Simulation summary

C [Fd-3m], Al on C's site next to O on C's site, charge 0, spin 1/2, about Cs symmetry, nucleus: C with 3 C at 1.48 to 1.50 Å, with the most spin | r²SCAN on HSE06 geometries (remark: in a test radical the isotropic part was over 25% off the all-electron value) | isotropic ¹³C hyperfine coupling constant: 194 MHz | anisotropic ¹³C HFC A<sub>aniso</sub> (A∥ = A<sub>iso</sub> + 2A_aniso): 80.4 MHz
3C-SiC [F-43m, No. 216], substitutional vanadium impurity at the Si site, 3C polytype, charge 0, spin 1/2, about D2d symmetry, nucleus: C with 4 Si at 1.89 Å, 3.61 Å from the atom with the most spin, mean of 8 alike | r²SCAN on HSE06 geometries (remark: in a test radical the isotropic part was over 25% off the all-electron value) | isotropic ¹³C hyperfine coupling constant: 0.11 MHz | anisotropic ¹³C HFC A<sub>aniso</sub> (A∥ = A<sub>iso</sub> + 2A_aniso): 0.45 MHz